DFT results

* clean Ru(0001), reaction Ru(EtCp)2 → C14H17Ru* + H* (by C-H scission; Ru(EtCp)2 = bis(ethylcyclopentadienyl)ruthenium) at a full inhibitor layer of 1-octanethiol (bound by OctSH → C8H17S* + ½ H2; 5.7 per nm²), 1.57 nm² supercell, gas pressure 10 Pa: transition-state theory on optB88-vdW//r2SCAN+rVV10 (remark: not checked against measurements; from a constrained structure, not a true saddle; the inhibitors move aside, over an unknown barrier; with estimated vibrations) log10 of the rate constant of the reaction from the adsorbed state in s⁻¹ (250 °C) -70.5
* a-Al₂O₃ with an OH site density of 7.2 sites/nm², reaction Ru(acac)3 → Ru(acac)2* + acac* (Ru(acac)3 = tris(acetylacetonato)ruthenium), 2.22 nm² supercell, gas pressure 10 Pa: transition-state theory on r2SCAN+rVV10 (remark: this method missed its lab check on sticking probabilities; a lower, reacted state exists; one patch of a glass that a learned potential made; the product can fall back, so it assumes a further step that takes 1 s; the slab has a lower form; with estimated vibrations) log10 of the net rate per site in s⁻¹, ignoring competing reactions (150 °C) -11.8, log10 of the net rate per site in s⁻¹, ignoring competing reactions (250 °C) -12.7, log10 of the net rate per site in s⁻¹, ignoring competing reactions (350 °C) -13.5, log10 of the net rate per site in s⁻¹, ignoring competing reactions (450 °C) -14.1